Computed values

hexagonal MoBaS3 (10-10) surface (P6_3/mmc), thickness t = 5.8 Å by CHGNet 0.3.0 (machine-learned potential) → E_surf 0.13 J m-2